At the r2SCAN level, the Y2CuIn8(113) surface (P4/mmm) shows an E_vac − EF of 4.02 eV.
At the r2SCAN level, Ca7CoPt24O48 (Cmmm) shows a mean atomic volume of 11.8 Å³ per atom.
At the the study of a defect (r2SCAN+rVV10, against HSE06's band edges) level, B_C in CO2 (carbon dioxide) (Pa-3) shows a ΔEf of the defect at midgap under optimal growth conditions for its formation of 3.29 eV.
According to r2SCAN, Cu2C3Se3 (P-1) has an E_f of 0.17 eV per atom.